Calculated properties

| Crystal | Symmetry | System | Theory | Remark | Surface energy γ [J m-2] |
|---|---|---|---|---|---|
| UBC | Cmcm | (100) surface, 7.2 Å film | DFT-HSE06 | doubtful: it includes the strain energy of another functional's geometry | 2.89 |
| NbPtGe (niobium platinum germanide) | Pnma | (010) face, slab thickness = 5.9 Å | DFT-PBEsol | - | 2.17 |
| MgZnO2 (magnesium zinc oxide) | P-4m2 | (100) face, slab thickness = 14.6 Å | DFT-HSE06 | - | 1.21 |
| Hf4VC5 | I4/mmm | (001) surface, 11.2 Å film | rev-vdW-DF2 | doubtful: it includes the strain energy of another functional's geometry | 2.18 |
| Sr-Pb compound Sr2Pb | Pnma | (001) face, slab thickness = 10.1 Å | PET-OMat-S (machine-learned potential) | - | 0.42 |
| TaFeGe (tantalum iron germanide) | Pnma | (010) face, slab thickness = 5.7 Å | DFT-PBEsol | - | 2.59 |
| SrAuAs (strontium gold arsenide) | P63/mmc | (11-20) face, slab thickness = 4.5 Å | DFT (LDA) | doubtful: it includes the strain energy of another functional's geometry | 1.06 |
| NbAu2 | P6/mmm | (11-20) surface, 9.2 Å film | rev-vdW-DF2 | doubtful: it includes the strain energy of another functional's geometry | 2.11 |